DFT results

At the r2SCAN ΔSCF on r2SCAN+rVV10 geometries level, a surface Al atom (bonded to 3 N, and to Cl of the adsorbate; 1.7 Å below the adsorbate-free surface's top heavy atom) beside reacted HCl (split into Cl (on Al) and H (on F)) on AlN(0001), with three F for every four top Al atoms (coverage 1.00 per nm²) (remark: its lab check passed, but had no case like this; the slab has an unscreened polarization field; other products may be lower) shows a ΔBE_final(Al 2p3/2) vs. substrate peak of 0.16 eV.